Crystal  System  Functional  Remark  Ionisation energy (mean of both faces) [eV]  Electron affinity (mean of both faces) [eV]  Calculated band gap (counting any surface states) [eV]
slab model of the orthorhombic Pbcn HfO₂ (111) surface (free-standing, 5 cation layers)  ε∥ = -1.5% (biaxial), both faces clean, (hkl) in the 4.9 × 5.7 × 5.2 Å setting  one-shot HSE06 on r²SCAN+rVV10 orbitals and geometries  not checked against measurements; the film left that phase as it relaxed, and what it became depends on the search; the k-mesh can miss a band edge  8.10  2.32  5.77
unsupported 16-cation-layer (110) slab cleaved from ferroelectric o-Hf₀.₅Zr₀.₅O₂ (Pca21)  polar c axis, layer-by-layer Hf/Zr ordering, no adsorbates  one-shot HSE06 on r²SCAN+rVV10 orbitals and geometries  not checked against measurements; the k-mesh can miss a band edge  6.58  1.38  5.20